Simulation summary

compound & symmetry & method & result \\
\hline
Ti$_2$Mn$_3$Sb$_2$ & R3m, #160 & r2SCAN & mean Bader charge (Ti) 0.99 e; mean Bader charge (Mn) -0.01 e; mean Bader charge (Sb) -0.97 e \\
Sr$_2$Pd$_2$Ge$_3$ & Cmcm, #63 & r2SCAN & mean Bader charge (Sr) 1.35 e; mean Bader charge (Pd) -0.55 e; mean Bader charge (Ge) -0.53 e \\